Simulation summary

With revTPSS, we obtain for hexagonal ordered Ti2Se0.5S0.5 (P-6m2) (on the lattice of Hf4SeS) a calculated band gap of 0.00 eV. Calculations on monoclinic Ag5Pt2 (C2/m) with HSE06 yield a calculated band gap of 0.00 eV. Calculations on trigonal ordered Mg0.5Cd0.5S0.5Te0.5 (P3m1) (+1% uniaxial strain along [0001], other dimensions held) with HSEsol yield a calculated band gap of 1.43 eV. With BEEF-vdW, we obtain for tetragonal Ga2AgRh3 (P4/mmm) a calculated band gap of 0.00 eV.